{"compound": "1T-platinum disulfide", "space_group": "P-3m1", "method": "r2SCAN+rVV10", "bulk over shear modulus": 1.42, "longitudinal sound speed [km/s]": 3.56, "transverse sound speed [km/s]": 2.15, "mean sound speed [km/s]": 2.37, "Debye temperature [K]": 266, "minimum lattice thermal conductivity [W/(m K)]": 0.62}
{"compound": "Bi2MnPd3O8", "space_group": "P-1", "method": "r2SCAN+U", "remark": "metallic, and in good metals electrons carry most of the heat", "bulk over shear modulus": 2.06, "longitudinal sound speed [km/s]": 4.60, "transverse sound speed [km/s]": 2.50, "mean sound speed [km/s]": 2.79, "Debye temperature [K]": 356, "minimum lattice thermal conductivity [W/(m K)]": 0.99}
{"compound": "SrH4P2O6", "space_group": "P-1", "method": "r2SCAN+rVV10", "bulk over shear modulus": 1.83, "longitudinal sound speed [km/s]": 4.53, "transverse sound speed [km/s]": 2.55, "mean sound speed [km/s]": 2.83, "Debye temperature [K]": 376, "minimum lattice thermal conductivity [W/(m K)]": 1.1}
{"compound": "WTeSe", "space_group": "P-6m2", "method": "r2SCAN+rVV10", "bulk over shear modulus": 1.30, "longitudinal sound speed [km/s]": 3.16, "transverse sound speed [km/s]": 1.95, "mean sound speed [km/s]": 2.15, "Debye temperature [K]": 225, "minimum lattice thermal conductivity [W/(m K)]": 0.49}
{"compound": "Ba7Ga10", "space_group": "R-3m", "method": "DFT-r2SCAN", "remark": "metallic, and in good metals electrons carry most of the heat", "bulk over shear modulus": 1.37, "longitudinal sound speed [km/s]": 3.43, "transverse sound speed [km/s]": 2.09, "mean sound speed [km/s]": 2.31, "Debye temperature [K]": 224, "minimum lattice thermal conductivity [W/(m K)]": 0.45}
{"compound": "ZnInAsTe", "space_group": "R3m", "method": "r2SCAN+rVV10", "bulk over shear modulus": 2.14, "longitudinal sound speed [km/s]": 4.00, "transverse sound speed [km/s]": 2.15, "mean sound speed [km/s]": 2.40, "Debye temperature [K]": 235, "minimum lattice thermal conductivity [W/(m K)]": 0.50}
{"compound": "CdBe2Se3", "space_group": "Fdd2", "method": "DFT-r2SCAN", "bulk over shear modulus": 1.92, "longitudinal sound speed [km/s]": 4.80, "transverse sound speed [km/s]": 2.66, "mean sound speed [km/s]": 2.96, "Debye temperature [K]": 322, "minimum lattice thermal conductivity [W/(m K)]": 0.75}
{"compound": "Ba2NbO4", "space_group": "I4/mmm", "method": "DFT-r2SCAN", "remark": "metallic, and in good metals electrons carry most of the heat", "bulk over shear modulus": 2.23, "longitudinal sound speed [km/s]": 5.54, "transverse sound speed [km/s]": 2.93, "mean sound speed [km/s]": 3.28, "Debye temperature [K]": 386, "minimum lattice thermal conductivity [W/(m K)]": 0.99}